First-principles data

We ran HSE06 on a gallium-for-tin substitution (GaSn) (site 2 of 2) in BiO₆Sn₂Ta (R3) (sublattice concentration 1/8) (remark: doubtful: it includes the strain energy of another functional's geometry) and found that its substitution energy is 0.65 eV.